[r2SCAN meta-GGA] G-phase Zr6Co16Si7: magnetic moment = 0.00 μB/atom